[r²SCAN+rVV10] Sn₂CuCoZr₂ (P3m1): net spin moment = 0.0 Bohr magnetons per atom
[r²SCAN] Sc2NbCrC3 (C2/m), (102) surface: surface energy per unit area = 1.8 J/m^2